Simulation summary

compound; symmetry; system; method; remark; result
Ru-rich APB in CsCl-structure RuAl, boundary plane (1 1 1), APB vector 1/2[1 -1 1]; -; -; r2SCAN + Landauer transport; this method missed its lab check on pure metals' clean boundaries; "AR 3.40 fΩ m²; average electron reflection coefficient 82.5 %; ballistic Landauer conductance per unit area 0.2429 ×10¹⁵ S/m²"
isolated neutral K–Sb atom pair; -; lowest electronic state found, spin-unrestricted; scalar-relativistic r2SCAN; -; "S² expectation value at an internuclear distance of 0.25 Å 1.00; S² expectation value at an internuclear distance of 0.3 Å 0.00; S² expectation value at an internuclear distance of 0.35 Å 2.00; S² expectation value at an internuclear distance of 0.4 Å 2.01; S² expectation value at an internuclear distance of 0.45 Å 2.01; S² expectation value at an internuclear distance of 0.5 Å 2.02"
surface reaction BI3_ads → BI2_ads + I_ads on Mo(110) with 23.2 × 10¹⁴ cm⁻² of preadsorbed B; -; 1.12 nm² cell; harmonic transition-state theory on r2SCAN+rVV10//rev-vdW-DF2; "the same calculation in rev-vdW-DF2 missed its lab check on clean surfaces' barriers; an adsorbed state may be short-lived"; "lg(k_fwd/s⁻¹) at 200 °C 11.5; lg(k_fwd/s⁻¹) at 300 °C 11.7; lg(k_fwd/s⁻¹) at 400 °C 11.8"
InP; -; Cl replacing P, charge +2, no free-carrier scattering, 1e20 defects/cm³; HSE06 (partly with r2SCAN force constants) + T-matrix and Boltzmann transport; the same calculation in r2SCAN missed its lab check on dopants that give free carriers; "mean inverse phonon lifetime at 0.5 THz from the defect mass difference alone 6.8e-05 ns⁻¹; mean inverse phonon lifetime at 1 THz from the defect mass difference alone 0.0014 ns⁻¹; mean inverse phonon lifetime at 1.5 THz from the defect mass difference alone 0.011 ns⁻¹; mean inverse phonon lifetime at 2 THz from the defect mass difference alone 0.061 ns⁻¹; mean inverse phonon lifetime at 3 THz from the defect mass difference alone 0.040 ns⁻¹"
SiO2 on fully relaxed (001) Si0.5Ge0.5; -; "O atom (bonded to 2 Si at 1.60 to 1.63 Å with an angle of 135°; 3.4 Å from the defect's centre; 1.6 Å into the amorphous SiO2 from the interface) at a Ge dangling bond (backed by two Si and one Ge) (charge 0; spin moment 1 μB; 0.5 Å into the Si0.5Ge0.5 from the interface) in a stack"; HSE06; "one small model of the interface; the alloy is an ordered stand-in"; oxygen partial atomic charge (IAO scheme, ground state) -0.91 e
hydrogen interstitial near the heterointerface of an amorphous HfO2 film on amorphous In2O3; -; 0.5 Å into the amorphous HfO2 from interface 2, bonded to 1 O at charge +1, bonded to 2 In at charge -1; HISS; "one site in one model; one charge is only metastable; its depth differs with its charge; the same calculation in HSE06 missed its lab check"; "ε(+1/0) − E_VBM, a-In2O3 6.10 eV; ε(+1/-1) − E_VBM, a-In2O3 4.00 eV"
B-doped silica glass with B/Si = 4/15 (simulated as Si30B8O72); -; reaction Si-O + HF → Si-F + H-O of one molecule with one Si-O bond, at one 1.63 Å bond picked as typical, with the attacked Si bonded to 4 O, and the leaving O to 2 Si at an angle of 126° to the bond; transition-state theory on r2SCAN+rVV10; "not checked against measurements; the glass is a bond-switching model; the highest of 2 saddles; no tunnelling or back reaction"; log₁₀(k_0/s⁻¹) at 900 °C, with the zero-point term absorbed into the prefactor k_0 11.8
PtAl2; Fm-3m, No. 225; native Pt interstitial; PBEsol; not checked against measurements; effective energy of formation of the defect at 300 °C, stoichiometric crystal 0.36 eV
monoclinic HfO2; P21/c; interstitial Ag, charge +3, atom: Hf with 7 O at 2.02 to 2.25 Å and 1 Ag at 2.63 Å, 2.6 Å from the defect; PBEsol ΔSCF on r2SCAN geometries; "such values missed their lab check, which had only other elements; the frozen core may make Hf's shifts 10 to 20% too large"; Hf 4f binding energy shift with respect to the pristine bulk 0.68 eV
amorphous SiO2 film surface with an areal OH density of 4.1/nm²; -; "reaction [C2F3O2]* + MoCl5 → Cl* + [C2F3O2]MoCl4 at a full inhibitor layer of CF3COOH (bound by CF3COOH + OH* → C2O2F3* + H2O; 3.4 per nm²), less one molecule per cell,, 1.45 nm² cell, gas at 10 Pa"; transition-state theory on HSE06-D3(BJ)//r2SCAN+rVV10; "not checked against measurements; one patch of a glass that a learned potential made; the slab has a lower form; with estimated vibrations"; log10(k/s⁻¹) from the adsorbed state at 400 °C -3.7
fourth transition state in the aqueous cleavage of the Si-H bond of Si(NH2)3-H (a cluster model of hydrogen-rich nitride or polysilazane) by water; -; "3 further explicit waters, in pure water, associative path; at this point: H transfer"; B3LYP-D4/C-PCM; -; "r(Si–H_leaving) 3.430 angstrom; modulus of the imaginary frequency ω_i 1284 cm⁻¹"
pristine TiN(100) compared to amorphous Si3N4 bearing NH2 (4.3 nm⁻²) and NH (4.3 nm⁻²); -; "initial uptake of tricarbonyl(1,3-cyclohexadiene)ruthenium after the inhibitor butanethiol (100 Pa; a layer with a one-molecule gap in each cell wherever it stays), precursor at 10 Pa"; transition-state theory on rev-vdW-DF2//r2SCAN+rVV10 (no better than guessing on published processes); "this method missed its lab check on sticking probabilities; first steps on ideal surfaces, not a film's selectivity; one patch of a glass that a learned potential made; the slab has a lower form; this approach missed its lab check on selectivity; uptake on TiN(100) is rough"; "log₁₀ of the uptake selectivity ratio, TiN(100) over Si3N4, at 150 °C -18.2; log₁₀ of the uptake selectivity ratio, TiN(100) over Si3N4, at 250 °C -15.1; log₁₀ of the uptake selectivity ratio, TiN(100) over Si3N4, at 350 °C -13.0"